Simulation summary

When the (100) surface plane of palladium tetrafluoride (PdF4) (Fdd2) (6.9 Å slab) is calculated with r²SCAN, the conduction band minimum below the vacuum level is 8.96 eV.